Simulation summary

At the r²SCAN level, tin oxide (Sn3O4) (P4_2/mbc, no. 135) shows a nearest neighbours (Sn–O) of 2.07 Å.
According to r²SCAN, I1 Na1 O6 Sr2 (P2_1/c, no. 14) has a nearest neighbours (I–O) of 1.88 Å, a nearest neighbours (Na–O) of 2.28 Å and a nearest neighbours (Sr–O) of 2.54 Å.
At the r2SCAN+U level, Cr1 O6 Sb1 Y1 (P-31c, no. 163) shows a nearest neighbours (Cr–O) of 1.92 Å, a nearest neighbours (Sb–O) of 1.98 Å and a nearest neighbours (Y–O) of 2.29 Å.
According to r²SCAN, barium tantalum oxide (Ba3Ta2O7) (I4/mmm, no. 139) has a nearest neighbours (Ta–O) of 2.04 Å and a nearest neighbours (Ba–O) of 2.68 Å.
According to r2SCAN+rVV10, F10 H1 P1 Pb2 (P-1, no. 2) has a nearest neighbours (H–F) of 1.14 Å, a nearest neighbours (P–F) of 1.61 Å and a nearest neighbours (Pb–F) of 2.33 Å.
At the r2SCAN+rVV10 level, magnesium cadmium telluride (MgCdTe2) (Cm, no. 8) shows a nearest neighbours (Mg–Te) of 2.78 Å and a nearest neighbours (Cd–Te) of 2.82 Å.
According to r²SCAN, yttrium copper sulfide (YCuS2) (P2_12_12_1, no. 19) has a nearest neighbours (Cu–S) of 2.38 Å and a nearest neighbours (Y–S) of 2.65 Å.
At the r²SCAN level, NbNiB2 (Pnma) shows a nearest neighbours (B–B) of 1.81 Å, a nearest neighbours (Ni–B) of 2.01 Å and a nearest neighbours (Nb–B) of 2.40 Å.
According to r2SCAN+U, vanadium oxide (VO) (Pmmn, no. 59) has a nearest neighbours (V–O) of 2.15 Å.
According to r2SCAN+U+rVV10, Tl2Ni(H2P2O7)2·2H2O (P-1, no. 2) has a nearest neighbours (H–O) of 0.98 Å, a nearest neighbours (P–O) of 1.50 Å, a nearest neighbours (Ni–O) of 2.04 Å and a nearest neighbours (Tl–O) of 2.82 Å.
At the r2SCAN+U level, Ruddlesden-Popper K3Mn2F7 shows a nearest neighbours (Mn–F) of 2.09 Å and a nearest neighbours (K–F) of 2.57 Å.
At the r²SCAN level, Bi3O3S (R-3) shows a nearest neighbours (Bi–O) of 2.20 Å and a nearest neighbours (Bi–S) of 2.88 Å.
According to r²SCAN, fluorite-type RaF2 has a nearest neighbours (Ra–F) of 2.77 Å.
According to r2SCAN+rVV10, W2MoS6 (P-6m2) has a nearest neighbours (Mo–S) of 2.40 Å and a nearest neighbours (W–S) of 2.41 Å.
According to r²SCAN, ZnBeO2 (I-42d) has a nearest neighbours (Be–O) of 1.66 Å and a nearest neighbours (Zn–O) of 1.97 Å.
At the r²SCAN level, sodium praseodymium ruthenium oxide (NaPr2RuO6) (P2_1/c, no. 14) shows a nearest neighbours (Ru–O) of 1.95 Å, a nearest neighbours (Na–O) of 2.24 Å and a nearest neighbours (Pr–O) of 2.37 Å.
At the r2SCAN+rVV10 level, MgCdSeS (R3m) shows a nearest neighbours (Mg–S) of 2.49 Å, a nearest neighbours (Cd–S) of 2.54 Å and a nearest neighbours (Mg–Se) of 2.57 Å.
According to r²SCAN, TlBiP2S6 (P21) has a nearest neighbours (P–S) of 1.97 Å, a nearest neighbours (Bi–S) of 2.74 Å and a nearest neighbours (Tl–S) of 3.23 Å.
According to r²SCAN, intermetallic UNi4In (F-43m, no. 216) has a nearest neighbours (Ni–Ni) of 2.45 Å, a nearest neighbours (Ni–In) of 2.90 Å and a nearest neighbours (U–Ni) of 2.91 Å.
At the r²SCAN level, Ba1 N6 (P2_1/m, no. 11) shows a nearest neighbours (N–N) of 1.16 Å and a nearest neighbours (Ba–N) of 2.89 Å.
At the r²SCAN level, LaSb3O9 (Cmcm) shows a nearest neighbours (Sb–O) of 1.93 Å and a nearest neighbours (La–O) of 2.43 Å.
According to r²SCAN, La2 O9 Si1 Ti2 (C2/m, no. 12) has a nearest neighbours (Si–O) of 1.59 Å, a nearest neighbours (Ti–O) of 1.88 Å and a nearest neighbours (La–O) of 2.27 Å.
According to r²SCAN, Bi1 F7 Ge1 (P2_1, no. 4) has a nearest neighbours (Ge–F) of 1.78 Å and a nearest neighbours (Bi–F) of 2.23 Å.
According to r²SCAN, Sr6Co(CN2)2N3 (P21212) has a nearest neighbours (C–N) of 1.23 Å, a nearest neighbours (Co–N) of 1.81 Å and a nearest neighbours (Sr–N) of 2.51 Å.